Computed values

ordered Ge0.5Si0.5O2 [P1], P1 configuration, 50% heteroatomic pairs | PBE (remark: doubtful: the cells may differ in a second way, such as a distortion that only some of them made, so their differences needn't come from the stated change) | volume: 16.2 Å³/atom
Ti3PtSi4 [P2_1/m], +1.2% [100] uniaxial strain | PBEsol | density of states within about 0.4 eV of the Fermi level: 0.518 states/eV per atom
NbW2CN2 [P-6m2], biaxial ε_∥ = -2.4%, (0001) plane | PBEsol | calculated band gap: 0.00 eV
In4NP3 [R3m], -3% [1-100] uniaxial strain | MACE-MPA-0+D3(BJ) (machine-learned potential) | volume: 22.9 Å³/atom
NbWS2Se2 [P-6m2], biaxial ε_∥ = +2%, (0001) plane | GFN1-xTB (tight binding) | density of states within about 0.2 eV of the Fermi level: 0.799 states/eV per atom | energy relative to the unstrained cell: 5.627 meV/atom | mean in-plane stress, positive in tension: 2.661 GPa
SrClI [F-43m] | PBE | hole mass (harmonic mean over directions): 0.947 m_e
GeSnC [P3m1] | WC | volume: 18.5 Å³/atom
Ti4TaCN4 [Imm2] | r²SCAN (remark: doubtful: it includes the strain energy of another functional's geometry) | formation energy: -1.63 eV/atom